Calculated properties

With PET-OMAD-S (machine-learned potential), we obtain for cadmium silicon phosphide chalcopyrite a formation energy of -0.21 eV/atom. Experiment gives it a formation enthalpy of -0.2819 eV/atom.
Calculations on K₂NH₅ (Cm) with PBEsol yield a formation energy of -0.29 eV/atom.
With PET-OMat-S (machine-learned potential), we obtain for ordered PbSe₀.₆₂₅S₀.₁₂₅Te₀.₂₅ (F222) a formation energy of -0.51 eV/atom.
With r²SCAN+SOC, we obtain for Ir₂Cu₃ (R3̄m) (remark: doubtful: it includes the strain energy of another functional's geometry) a formation energy of 0.06 eV/atom.
Calculations on a sheet of Mg2BrI3 (Pm) (1 layer) with rVV10 yield a formation energy of -1.41 eV/atom.
Calculations on BaCaPdO₃ (C2/c) with LDA (remark: doubtful: it includes the strain energy of another functional's geometry) yield a formation energy of -2.24 eV/atom.
With r²SCAN+SOC, we obtain for Ca₂Pd₆As₃ (P6̄2m) (remark: doubtful: it includes the strain energy of another functional's geometry) a formation energy of -0.77 eV/atom.
Calculations on RuRhNi₂Cu₈ (I4/mmm) with WC (remark: doubtful: it includes the strain energy of another functional's geometry) yield a formation energy of 0.12 eV/atom.